Computed values

Task: estimate the PBEsol ΔSCF on r2SCAN+rVV10 geometries result for a surface Ga atom (bonded to 3 As, and to O of the adsorbate; 0.4 Å below the adsorbate-free surface's top heavy atom; one of 2 alike) beside intact adsorbed O3 on bare GaAs(110) (coverage 0.74 per nm²) (remark: its lab check passed, but had no case like this; at best metastable, as a reacted form is lower; a bond of the surface opens).
Answer: core-level Ga 2p3/2 binding-energy shift (relative to the substrate's own line) 0.26 eV

Task: estimate the r2SCAN ΔSCF on r2SCAN+rVV10 geometries result for a Ga atom (in C2H6Ga; bonded to 2 C, and to 4 Ta of the surface) of the adsorbed product of the step GaMe3 → GaMe2* + Me* on bare Ta(110) (coverage 0.81 per nm²) (remark: not checked against measurements; the product may have lower forms).
Answer: core-level Ga 2p3/2 binding-energy shift (relative to Ga bonded to 3 C in gaseous GaMe3, after adding the adsorbate-free surface's work function) -2.13 eV, initial-state part of the Ga 2p3/2 shift (relative to Ga bonded to 3 C in gaseous GaMe3, after adding the adsorbate-free surface's work function) 1.20 eV and final-state (screening) part of the Ga 2p3/2 shift (relative to Ga bonded to 3 C in gaseous GaMe3, after adding the adsorbate-free surface's work function) -3.33 eV

Task: estimate the r2SCAN ΔSCF on r2SCAN+rVV10 geometries result for a surface Ga atom (bonded to 4 O, and to Cl of the adsorbate; 2.3 Å below the adsorbate-free surface's top heavy atom) beside the adsorbed product of the step O-H* + O-ZrCl3* → (O)2ZrCl2* + HCl (earlier: ZrCl4 binds at O-H and loses Cl as HCl) on amorphous InGaZnO4 with a surface OH density of 6.9 nm⁻² (surface coverage 0.86 nm⁻²) (remark: its lab check passed, but had no case like this; one small patch, and a learned potential made the glass; the surface is metastable, as it has a lower form; the product may have lower forms).
Answer: core-level Ga 2p3/2 binding-energy shift (relative to the substrate's own line) 0.37 eV, initial-state part of the Ga 2p3/2 shift (relative to the substrate's own line) 0.23 eV and final-state (screening) part of the Ga 2p3/2 shift (relative to the substrate's own line) 0.14 eV

Task: estimate the PBEsol ΔSCF on r2SCAN+rVV10 geometries result for a surface Ga atom (bonded to 5 O, and to O of the adsorbate; 1.7 Å below the adsorbate-free surface's top heavy atom) beside the adsorbed product of the step O-H* + AlMe2(OiPr) → O-AlMe(OiPr)* + CH4 on OH-terminated β-Ga2O3(010) with 5.8 terminal and 5.8 bridging hydroxyls per nm² (surface coverage 0.73 nm⁻²) (remark: its lab check passed, but had no case like this; the product may have lower forms).
Answer: core-level Ga 2p3/2 binding-energy shift (relative to the substrate's own line) 0.04 eV

Task: estimate the HSE06 ΔSCF on r2SCAN+rVV10 geometries result for a surface Ga atom (bonded to 3 N, and to C of the adsorbate; 0.1 Å above the adsorbate-free surface's top heavy atom; one of 2 alike) beside reacted AlMe3 (split into CH3Al (on Ga and N) and 2 × CH3 (on Ga)) on bare GaN (10-10) substrate (surface coverage 1.01 nm⁻²) (remark: its lab check passed, but had no case like this; other products may be lower).
Answer: core-level Ga 2p3/2 binding-energy shift (relative to the substrate's own line) 0.03 eV

Task: estimate the HSE06 ΔSCF on r2SCAN+rVV10 geometries result for a Ga atom (in C4H10GaO3; bonded to 2 C, and to O of the surface) of the adsorbed product of the step O-GaEt2* + O3 → O-GaEt(CH2CH2-OOOH)* (earlier: GaEt3 binds at O-H and loses Et as C2H6) on α-cristobalite SiO2(101) with 4.9 single silanols per nm² (coverage 0.61 per nm²) (remark: not checked against measurements; the product may have lower forms).
Answer: core-level Ga 2p3/2 binding-energy shift (relative to Ga bonded to 3 C in gaseous GaEt3) 0.19 eV